{"compound": "the gas-phase ion-pair formation e⁻ + Si(NEt2)(OMe)3 → Si(OMe)3⁻ + NEt2⁺ (rearranged) + e⁻", "method": "ωB97M-V//ωB97X-D3(BJ)", "remark": "not checked against measurements", "thermodynamic threshold (T = 0 K) [eV]": 7.99}
{"compound": "reaction NbOF2(g) + e⁻ → NbF2(g) + O⁻(g)", "method": "CCSD(T)//ωB97X-D3(BJ)", "remark": "not checked against measurements; some of this molecule's thresholds have a large triples correction", "thermodynamic threshold (T = 0 K) [eV]": 5.94}
{"compound": "the gas-phase dissociative ionization e⁻ + SI2 → SI⁺ + I + 2 e⁻", "method": "CCSD(T)//ωB97X-D3(BJ)", "remark": "not checked against measurements", "thermodynamic threshold (T = 0 K) [eV]": 10.52}
{"compound": "the gas-phase dissociative ionization e⁻ + SbHMe2 → SbHMe + CH3⁺ + 2 e⁻", "method": "CCSD(T)//ωB97X-D3(BJ)", "remark": "not checked against measurements", "thermodynamic threshold (T = 0 K) [eV]": 12.23}
{"compound": "gas-phase dissociative electron attachment e⁻ + ZrMeCl → ZrMe + Cl⁻", "method": "PBE0-D3(BJ)//ωB97X-D3(BJ)", "remark": "not checked against measurements; a ground state's spin is unsure", "thermodynamic threshold (T = 0 K) [eV]": 1.78}
{"compound": "dissociative ionization of gaseous NbF5(OH2) by electron impact to give NbF5 + H2O⁺ + 2 e⁻", "method": "PBE0-D3(BJ)//ωB97X-D3(BJ)", "remark": "not checked against measurements", "thermodynamic threshold (T = 0 K) [eV]": 13.13}
{"compound": "gas-phase dissociative electron attachment e⁻ + PHEt → PEt + H⁻", "method": "CCSD(T)//ωB97X-D3(BJ)", "remark": "not checked against measurements", "thermodynamic threshold (T = 0 K) [eV]": 2.47}
{"compound": "dissociative attachment of a free electron to CrOF3 (gas phase, products CrOF2⁻ and F)", "method": "CCSD(T)//ωB97X-D3(BJ)", "remark": "not checked against measurements; some of this molecule's thresholds have a large triples correction", "thermodynamic threshold (T = 0 K) [eV]": 1.45}
{"compound": "gas-phase dissociative ionization e⁻ + AgMe → Ag + CH3⁺ + 2 e⁻", "method": "r2SCAN-D4//ωB97X-D3(BJ)", "remark": "not checked against measurements", "thermodynamic threshold (T = 0 K) [eV]": 11.89}
{"compound": "the gas-phase ion-pair formation e⁻ + TiCl4(OMe2) → TiCl4⁻ + Me2O⁺ + e⁻", "method": "PBE0-D3(BJ)//ωB97X-D3(BJ)", "remark": "not checked against measurements", "thermodynamic threshold (T = 0 K) [eV]": 7.12}
{"compound": "dissociative attachment of a free electron to BBr3(CO) (gas phase, products BBr2(CO)⁻ and Br)", "method": "r2SCAN-D4//ωB97X-D3(BJ)", "remark": "not checked against measurements", "thermodynamic threshold (T = 0 K) [eV]": 1.01}
{"compound": "gas-phase dissociative electron attachment e⁻ + guan → (CH3)2NCNCH(CH3)2 + NiPr⁻", "system": "parent molecule: the neutral radical of the N,N'-diisopropyl-2-dimethylamidoguanidinato ligand", "method": "r2SCAN-D4//ωB97X-D3(BJ)", "remark": "not checked against measurements", "thermodynamic threshold (T = 0 K) [eV]": 2.81}
{"compound": "electron-induced loss of a singly charged bromine cation from gas-phase MoCl2Br2 leaving neutral MoCl2Br and 2 free electrons", "method": "r2SCAN-D4//ωB97X-D3(BJ)", "remark": "not checked against measurements", "thermodynamic threshold (T = 0 K) [eV]": 14.91}
{"compound": "the gas-phase ion-pair formation e⁻ + InH3(C2H4) → InH3⁻ + C2H4⁺ + e⁻", "method": "CCSD(T)//ωB97X-D3(BJ)", "remark": "not checked against measurements", "thermodynamic threshold (T = 0 K) [eV]": 10.23}
{"compound": "gas-phase dissociative ionization e⁻ + HfCl2(NEtMe) → HfCl(NEtMe)⁺ (rearranged) + Cl + 2 e⁻", "method": "ωB97M-V//ωB97X-D3(BJ)", "remark": "not checked against measurements", "thermodynamic threshold (T = 0 K) [eV]": 11.38}
{"compound": "dissociative electron ionisation of an isolated AlCl3(PH3) molecule into AlCl2(PH3)⁺, atomic chlorine and 2 outgoing electrons", "method": "B2GP-PLYP-D3(BJ)//ωB97X-D3(BJ)", "remark": "not checked against measurements", "thermodynamic threshold (T = 0 K) [eV]": 11.39}